Computed values

| formula | symmetry | system | theory | remark | result |
|---|---|---|---|---|---|
| ordered Ge1.5Si1.5N4 | No. 5 | +4.5% equibiaxial strain in (100), other strain components zero | PBEsol | - | strain-induced change in total energy 61.80 meV per atom; average in-plane normal stress (+ tensile, − compressive) 19.55 GPa |
| SiCl3 | No. 12 | under +2.25% shear between [010] and [100] | rev-vdW-DF2 | - | strain-induced change in total energy 0.296 meV per atom; shear stress τ 0.143 GPa |
| TiNbAl6 | C2/m | -1.2% biaxial strain in the (100) plane | PET-MAD-S 1.6 (machine-learned potential) | - | strain-induced change in total energy 3.724 meV per atom; average in-plane normal stress (+ tensile, − compressive) -3.270 GPa |
| BAlSb2 | R3m | +1% biaxial strain in the (0001) plane | PBE+D3(BJ) | - | strain-induced change in total energy 1.848 meV per atom; average in-plane normal stress (+ tensile, − compressive) 1.317 GPa |
| In3AsSb2 | Imm2 | +1.5% uniaxial strain along [100] | PBE | - | strain-induced change in total energy 1.178 meV per atom; uniaxial stress (tension positive) 0.728 GPa |
| ordered Ba0.5Sr0.5HfO3 | No. 123 | ε_biax = +2% in the (001) plane | PET-OMAD-S (machine-learned potential) | - | strain-induced change in total energy 12.54 meV per atom; average in-plane normal stress (+ tensile, − compressive) 6.865 GPa |
| ordered Ga0.5Al0.5As0.5Sb0.5 | No. 160 | +1.6% equibiaxial strain in (0001), other strain components zero | PET-OMat-S (machine-learned potential) | - | strain-induced change in total energy 5.060 meV per atom; average in-plane normal stress (+ tensile, − compressive) 1.825 GPa |
| α-Bi2O3 | P21/c | +3% biaxial strain in the (010) plane | CHGNet 0.3.0+D3(BJ) (machine-learned potential) | doubtful: it relaxed to a cell whose proportions differ from the given one's by over 8% | strain-induced change in total energy 8.606 meV per atom; average in-plane normal stress (+ tensile, − compressive) 2.883 GPa |
| In3BAs4 | No. 6 | +1.5% strain applied along the [010] axis | PBE | - | strain-induced change in total energy 1.149 meV per atom; uniaxial stress (tension positive) 1.003 GPa |
| NiGe2 | Cmce | +2% biaxial strain in the (001) plane | r2SCAN | doubtful | strain-induced change in total energy 8.256 meV per atom |
| Ta2W2Ge3Si5 | Pm | +3.6% uniaxial strain along [001], other dimensions held | PET-OMAD-S (machine-learned potential) | - | strain-induced change in total energy 20.54 meV per atom; uniaxial stress (tension positive) 11.94 GPa |
| In3GaP4 | P-43m | +2.4% biaxial strain in the (111) plane | SevenNet-l3i5 (machine-learned potential) | - | strain-induced change in total energy 11.99 meV per atom; average in-plane normal stress (+ tensile, − compressive) 3.138 GPa |
| AlVN2H | P-6m2 | -1% biaxial strain in the (0001) plane | PET-OMat-S (machine-learned potential) | - | strain-induced change in total energy 2.322 meV per atom; average in-plane normal stress (+ tensile, − compressive) -4.262 GPa |
| ordered Sc0.625In0.25Ga0.125N | No. 8 | -0.75% strain applied along the [100] axis | PET-OMAD-S+D3(BJ) (machine-learned potential) | - | strain-induced change in total energy 0.669 meV per atom; uniaxial stress (tension positive) -2.587 GPa |
| WPI | - | sheet, biaxially strained in plane by +1.5% | PBE | - | strain-induced change in total energy 4.270 meV per atom; average in-plane stress (tensile positive) 1.322 N/m |
| SrHfRu4Si4 | No. 12 | ε_biax = -0.8% in the (010) plane | PET-MAD-S 1.6 (machine-learned potential) | - | strain-induced change in total energy 1.823 meV per atom; average in-plane normal stress (+ tensile, − compressive) -2.137 GPa |
| MnFe2Co | No. 10 | +2% equibiaxial strain in (001), other strain components zero | MEAM (force field) | - | strain-induced change in total energy 11.69 meV per atom; average in-plane normal stress (+ tensile, − compressive) 7.647 GPa |
| TaV2W3 | No. 65 | +1.5% strain applied along the [100] axis | PET-OMat-S (machine-learned potential) | - | strain-induced change in total energy 2.458 meV per atom; uniaxial stress (tension positive) 3.384 GPa |
| CSi5 | P-6m2 | +0.5% biaxial strain in the (0001) plane | Tersoff (force field) | - | strain-induced change in total energy 0.592 meV per atom; average in-plane normal stress (+ tensile, − compressive) 1.158 GPa |
| γ-tungsten(VI) oxide | - | +1% strain applied along the [010] axis | PBEsol | - | strain-induced change in total energy 0.207 meV per atom; uniaxial stress (tension positive) -0.113 GPa |
| cinnabar-type mercuric selenide | No. 152 | ε_biax = +4.5% in the (10-10) plane | MACE-MPA-0 (machine-learned potential) | - | strain-induced change in total energy 4.353 meV per atom; average in-plane normal stress (+ tensile, − compressive) 0.680 GPa |
| orthorhombic palladium disulfide | No. 61 | ε_biax = -0.5% in the (001) plane | rev-vdW-DF2 | - | strain-induced change in total energy 0.257 meV per atom; average in-plane normal stress (+ tensile, − compressive) -0.701 GPa |
| ordered MgSn0.5Si0.5O3 | No. 146 | +3% equibiaxial strain in (0001), other strain components zero | PBE | - | strain-induced change in total energy 24.02 meV per atom; average in-plane normal stress (+ tensile, − compressive) 12.07 GPa |
| Co2PtNi | No. 12 | ε_biax = +3.6% in the (001) plane | PBEsol | doubtful | strain-induced change in total energy 30.69 meV per atom |